First-principles data

Formula	Symmetry	Case	measured	Method	Calculated smallest direct gap [eV]
α-KHF2	-	+1.5% [110] uniaxial strain, lateral dimensions fixed	-	HSE06+D3(BJ)	9.296
4H-SiC	P6_3mc	+2% strain applied along the [0001] axis	unstrained SiC (3C, F-43m): smallest direct gap 6.0 eV (298 K)	GW (G₀W₀@PBE)	4.182